{"formula": "ordered In₀.₇₅Al₀.₂₅N", "sg": "Pc", "xc": "r²SCAN", "harmonic mean of the directional hole effective masses [m0]": 0.368}